α-cristobalite SiO2(101) with 4.9 single silanols per nm², band of the Si-O stretch of OH bonded to Si (mixed with the motion of the slab's own bonds; 5 modes per cell) at the reacting site after the step O-SiMe3* + Al2Me6 → O-Al2Me5* + SiMe4 (earlier: SiMe3(NMe2) binds at O-H and loses NMe2 as HNMe2), 1.6 nm² cell; rev-vdW-DF2 (remark: such values missed their lab check in r2SCAN+rVV10; the product may have lower forms); intensity-weighted average harmonic wavenumber 941 cm-1
RhF$_6$ on H-precovered Rh(111) (9.9 H/nm²), A = 1.01 nm²; optB88-vdW//rev-vdW-DF2 (remark: the same calculation in rev-vdW-DF2 missed its lab check on clean surfaces); adsorption energy (negative values indicate binding) -4.16 eV; ΔΔE_ads vs. clean surface (positive = weaker binding) 0.14 eV
bond scission in SiH$_3$Cl* yielding SiH$_2$Cl* + H* on Si-terminated TaSi$_2$(10$\bar{1}$2) after adsorption of an additional 11.8 Si atoms nm⁻², A = 1.53 nm²; rev-vdW-DF2 (remark: not checked against measurements); reaction energy with each species adsorbed separately -1.07 eV
interfacial O-vacancy–NH complex at the orthorhombic HfO$_2$(100)/amorphous SiO$_2$ interface, in orthorhombic HfO$_2$, 0.3 Å from interface 1; HISS (remark: one site in one model; not checked against measurements); binding energy (positive if bound) relative to a free NH radical, charge 0 before and after 6.49 eV; binding energy (positive if bound) relative to a free NH radical (Fermi level at mid-gap of orthorhombic HfO2) 4.49 eV; binding energy (positive if bound) relative to a free NH radical (Fermi level at the CBM of orthorhombic HfO2) 4.29 eV
WSi2, (320) surface, C11b structure, unreconstructed, vicinal to (110); DFT-PBEsol (remark: not checked against measurements); surface energy γ 2.7 J m-2
N on C's site with added H near the interface of nitrided SiO2 on the polar faces of 4H-SiC, 1.4 Å into the 4H-SiC from interface 1, the Si face, (0001), of 4H-SiC against nitrided SiO2; DFT-HSE06 (remark: one site in one model); total spin magnetisation in charge state -1 1 μ_B; peak single-atom spin from Hirshfeld population analysis, on Si, in the -1 charge state 0.38 μ_B
alpha-quartz GeO$_2$ in P3$_1$21, $\mathrm{N_{O}}$-$\mathrm{N_{O}}$ associate, charge -1, spin 1/2, about C1 symmetry, nucleus: O with 2 Ge at 1.73 to 1.77 Å, 2.91 Å from the atom with the most spin; DFT-HSE06 (remark: this charge is never the stable one); oxygen-17 hyperfine interaction tensor eigenvalue closest to zero -2.20 MHz; oxygen-17 hyperfine interaction tensor eigenvalue with the middle absolute value -2.30 MHz; ¹⁷O HFC principal value A$_{ii}$ (greatest in magnitude) -10.7 MHz; core contribution to the ¹⁷O Fermi contact term 2.04 MHz
reaction 7 AlH3(N(CH3)3)(g) + 3 [CuCl]3(g) → Cu9Al4(s) + 3 AlCl3(g) + 7 N(CH3)3(g) + 21/2 H2(g); optB88-vdW//rev-vdW-DF2 (remark: this method missed its lab check, putting depositions too far uphill); electronic energy change of the reaction, ΔE -12.50 eV; ΔG at 200 °C with each gas at 1 bar -18.45 eV; ΔG at 300 °C with each gas at 1 bar -19.60 eV; ΔG at 400 °C with each gas at 1 bar -20.76 eV
Si3≡Si• dangling bond near the SiO$_2$/Si(001) interface, 0.7 Å into the Si from interface 2, total charge 0, reaction: Si-H + H2O → Si-OH + H2; DFT-HSE06 (remark: one path at one site in one model; not checked against measurements); ΔE‡ (forward) 1.69 eV; backward barrier 1.83 eV; total-energy change from initial to final state -0.13 eV
hydroxylated monoclinic HfO2(001), with 7.6 bridging OH per nm², surface Hf atom (bonded to 6 O, and to N of the adsorbate; 1.2 Å below the adsorbate-free surface's top heavy atom) beside intact adsorbed NF3, coverage 0.95 per nm²; r2SCAN ΔSCF on r2SCAN+rVV10 geometries (remark: its lab check passed, but had no case like this; its calibration, in a metal, may not carry over; at best metastable, as a reacted form is lower; less sure for a transition metal in a compound); E$_B$(Hf 4f7/2) (adsorbate-free surface E$_{vac}$ = 0, calibrated to one experimental line) 21.42 eV
amorphous In-Zn oxide (In:Zn = 1:2), O atom (bonded to 1 In and 3 Zn; 3.57 Å from the defect) at an O vacancy (charge +2; the missing O was bonded to 2 In and 2 Zn; nearest metals Zn at 1.9 Å, In at 1.9 Å, Zn at 2.0 Å, In at 2.5 Å and Zn at 3.0 Å); LAK on r2SCAN geometries (remark: such values missed their lab check; a learned potential made the glass); nuclear quadrupole coupling constant C_Q of ¹⁷O -1.86 MHz
gas-phase dissociation Cu(MeCp)2⁺ → Cu(MeCp)⁺ + MeCp; ωB97M-V//ωB97X-D3(BJ) (remark: not checked against measurements; a ground state's spin is unsure); dissociation energy (T = 0 K) 2.60 eV
amorphous In-Zn oxide (In:Zn = 1:5), O atom (bonded to 4 Zn at 1.91 to 2.03 Å), defect-free, quenched sample 4; r2SCAN with semicore states (remark: such values missed their lab check; a learned potential made the glass); nuclear quadrupole coupling constant C_Q of ¹⁷O 2.69 MHz
MgO in Fm$\bar{3}$m, $\mathrm{Ga_{Mg}}$-$\mathrm{Na_{Mg}}$ associate, charge -1, spin 1/2, about C2v symmetry, nucleus: Mg with 6 O at 2.03 to 2.12 Å, 4.31 Å from the atom with the most spin, mean of 2 alike; DFT-HSE06 (remark: this charge is never the stable one; the isotropic part lacks core polarization); isotropic part of the ²⁵Mg hyperfine tensor -7.29 MHz; ²⁵Mg axial hyperfine parameter b (A∥ = a + 2b) -0.33 MHz
vapor-phase conversion of SiH$_3$N(CH$_3$)$_2$ and SiF$_4$ into SiH$_2$FN(CH$_3$)$_2$ and SiHF$_3$ by exchange of ligands; PW6B95-D3(BJ)//ωB97X-D3(BJ) (remark: not checked against measurements); ΔH of reaction at 298 K -15.3 kJ/mol
alpha-GaN, $\mathrm{Be_{Ga}}$-$\mathrm{Mn_{Ga}}$ associate, charge +1, spin 1, about Cs symmetry, nucleus: Ga with 4 N at 1.93 to 2.03 Å, 3.22 Å from the atom with the most spin, mean of 2 alike; PBEsol on HSE06 geometries (remark: the isotropic part lacks core polarization); A$_{iso}$(⁶⁹Ga) 21.8 MHz; ⁶⁹Ga anisotropic hyperfine parameter b (A∥ = a + 2b) 1.80 MHz
initially bare α-Al2O3(0001), then modified (O replaced by 2 Cl: 5.1 per nm²), recoil ejection of AlCl2 from the surface, kick along the outward normal to the group AlCl2 as a whole, which has 2 Al-Cl bonds to the surface and whose Al lies 1.59 Å below the highest atom, 1.37 nm² cell at 0 K, one trajectory after a recoil of 4.294 eV; r2SCAN molecular dynamics (remark: may be off, as the trajectory didn't conserve energy well); ejection angle from the surface normal as the AlCl$_3$ clears the surface 37 degrees; lateral KE of the ejected AlCl$_3$ as it comes clear 0.11 eV; rotation-vibration kinetic energy of the AlCl$_3$ fragment as it breaks free of the surface 1.15 eV; kinetic energy E$_k$ of the slab as the AlCl$_3$ comes free of the surface 0.98 eV; Δr$_{max}$ of the slab atoms as the ejected AlCl$_3$ comes clear 1.00 angstrom
a-Ga-Zn-O (cation ratio Ga:Zn = 5:1), Ga atom (with a share of the trapped electrons; neighbours O at 1.92, 1.95 and 2.04 Å; nearest metal Ga at 2.52 Å; 1.59 Å from the defect) at an O vacancy (charge 0; the missing O was bonded to 2 Ga and 1 Zn; nearest metals Ga at 1.2 Å, Ga at 1.6 Å, Zn at 2.5 Å, Ga at 3.1 Å and Ga at 3.3 Å); LAK on r2SCAN geometries (remark: such values missed their lab check; a learned potential made the glass); ⁷¹Ga quadrupolar coupling constant C_Q -27.6 MHz; electric field gradient asymmetry parameter 0.46
reaction Si3H8* → SiH3SiH2SiH2* + H* on Si-terminated IrSi(011) (axes b < a < c) precovered with 2.5 CH2CHCH2 per nm², A = 1.57 nm²; rev-vdW-DF2 (remark: this method missed its lab check on clean surfaces' barriers; the saddle has no imaginary mode on a rigid slab; the layer rearranges into a higher form than its reference, and a lower one may exist; the saddle is mainly another motion than the bond's breaking; it binds differently on the clean surface; the clean surface's value is doubtful); transition-state energy relative to that on the clean surface, both referenced to the gas phase 0.69 eV
a-Ga-Zn-O (cation ratio Ga:Zn = 2:1), O atom (bonded to 1 Ga and 2 Zn at 1.83 to 1.95 Å), sample 8, generated by quenching, no defect introduced; LAK on r2SCAN geometries (remark: such values missed their lab check; a learned potential made the glass); nuclear quadrupole coupling constant C_Q of ¹⁷O 4.92 MHz
SiFI(ads) on CoSi$_2$(110) with Co/Si termination; r2SCAN+rVV10//rev-vdW-DF2 (remark: the same calculation in rev-vdW-DF2 missed its lab check); reaction energy of formation from gaseous HF, SiH$_4$, HI and H$_2$ -3.09 eV
beta-Si$_3$N$_4$ in P6$_3$/m, $\mathrm{Ge_{Si}}$-$\mathrm{Hf_{Si}}$ associate, total magnetization (μB): 1 for q = -1, 0 for q = -2, metastable minimum for q = -2; DFT-r2SCAN (remark: one charge is never the lowest (negative U); such values missed their lab check); reorganization energy in charge state -1, from the optimized geometry of charge state -2 1.54 eV; HR factor, q = -1, starting at the q = -2 geometry 30; effective vibrational energy ħΩ of the charge -1 state along the -1/-2 configuration coordinate 47 meV; reorganization energy in charge state -2, from the optimized geometry of charge state -1 1.12 eV; HR factor, q = -2, starting at the q = -1 geometry 20; effective vibrational energy ħΩ of the charge -2 state along the -1/-2 configuration coordinate 50 meV
decomposition of adsorbed SiH(CH$_3$)$_3$ to adsorbed SiH(CH$_3$)$_2$ and adsorbed CH$_3$ on Ir(111) with 11.6 preadsorbed F atoms per nm², A = 1.03 nm²; rev-vdW-DF2 (remark: this method missed its lab check on clean surfaces' barriers; any barrier to entering the layer is left out; only an estimate, as no saddle converged); energy of the activated complex relative to the reactant in the gas phase -1.69 eV
amorphous phase of In-Ga-Zn-O with 1:3:6 cation stoichiometry, O atom (bonded to 1 Ga and 2 Zn; 3.31 Å from the defect) at an O vacancy (charge +2; the missing O was bonded to 1 Ga and 3 Zn; nearest metals Zn at 2.0 Å, Zn at 2.0 Å, Ga at 2.2 Å, Zn at 2.8 Å and Ga at 3.0 Å); LAK on r2SCAN geometries (remark: such values missed their lab check; a learned potential made the glass; includes a lasting rearrangement of the glass; the sign means little, as η is near 1); nuclear quadrupole coupling constant C_Q of ¹⁷O -4.28 MHz
ZnSe (F-43m) with Cl on 3.12% of the Se sites (6.9×10²⁰ cm⁻³), periodic array of neutral dopants, at the undoped r2SCAN lattice, no spin-orbit coupling; TASK on r2SCAN geometries (remark: the same calculation in HSE06 missed its lab check); calculated E$_g$(charged) − E$_g$(neutral) for the undoped host with as many extra electrons in jellium -0.043 eV
monoclinic Ga$_2$O$_3$, $\mathrm{Mg_{Ga}}$-$\mathrm{Sn_{Ga}}$ associate, charge +1, spin 1/2, on the Ga site with 6 O at a mean 2.00 Å and the Ga site with 6 O at a mean 2.00 Å, about C1 symmetry, nucleus: Ga with 6 O at 1.93 to 2.09 Å, 2.09 Å from the atom with the most spin; DFT-HSE06; e²qQ/h for ⁶⁹Ga 18.9 MHz; asymmetry parameter η 0.14; N↑ − N↓ in the atom's Voronoi cell -0.006 electrons; s-projected spin magnetization within the atom's PAW sphere -0.003 electrons; p contribution to the site's PAW-sphere spin magnetisation -0.005 electrons
the reaction Ru(CH3C(CH2)CHC(CH2)CH2)(dmpd)* → Ru(dmpd)* + CH3C(CH2)CHC(CH2)CH2* on Ru(10-15), dmpd: 2,4-dimethylpentadienyl; optB88-vdW//rev-vdW-DF2 (remark: this method puts whole depositions too far uphill); reaction energy with each species adsorbed separately -0.93 eV
the gas-phase dissociative ionization e⁻ + LaH(NMe2)2 → LaH(NMe2) + NMe2⁺ (rearranged) + 2 e⁻; PBE0-D3(BJ)//ωB97X-D3(BJ) (remark: not checked against measurements); E$_{th}$ (thermochemical, 0 K) 9.33 eV
wurtzite AlN with Zn on 8.33% of the cation sites and Ti on 8.33% of the cation sites, (0001) film at +1% biaxial strain, one quasi-random Al40Zn4Ti4N48 cell, uniform polarization reversal through the layered hexagonal structure; DFT-r2SCAN (remark: the same calculation in r2SCAN+rVV10 missed its lab check; real films switch at far lower fields); E$_c$,int from the path's maximum slope, forward direction 28.0 MV/cm; backward-switching intrinsic E$_c$, from the steepest gradient of the energy–polarization path 27.2 MV/cm
amorphous phase of In-Ga-Zn-O with 2:3:1 cation stoichiometry, Ga atom (bonded to 4 O; 3.19 Å from the defect) at interstitial H (charge -1; as H on metal; nearest metals Ga at 1.9 Å, In at 1.9 Å, Ga at 3.0 Å, Ga at 3.2 Å and Ga at 3.3 Å); DFT-r2SCAN (remark: not checked against measurements; a learned potential made the glass; usually not the lowest form at this charge; without the cell's charged background, about 0.2 eV higher per unit of positive charge; with the core hole its sign may differ); Ga 1s BE shift (initial state only) vs. mean Ga BE of the defect-free film 0.26 eV; Ga 1s binding energy shift without final-state effects, relative to the same atom in the absence of the defect -0.13 eV
w-AlN, $\mathrm{Sc_{Al}}$-$\mathrm{V_{N}}$ associate, charge -1, spin 1, about Cs symmetry, nucleus: N with 4 Al at 1.87 to 1.93 Å, 3.56 Å from the atom with the most spin, mean of 4 alike; r2SCAN on HSE06 geometries (remark: in a test radical the isotropic part was over 25% off the all-electron value); isotropic hyperfine parameter A$_{iso}$ of ¹⁴N 12.4 MHz; dipolar hyperfine coupling T of ¹⁴N (A∥ = A$_{iso}$ + 2T) 1.27 MHz
O$_2$_i molecule in a-In-Ga-Zn-O at an In:Ga:Zn atomic ratio of 4:1:1; HSE06 (relaxed in HSE06) (remark: a learned potential made the glass; not checked against measurements; it may sooner change its charge at most sites; a lower hop is often missed; one hop doesn't show how mobile it is; the sites that gave a value needn't be typical); standard deviation σ over sites neighbouring voids of the smallest energy barrier for O$_2$ to reach another site in one jump in the 0 charge state 0.87 eV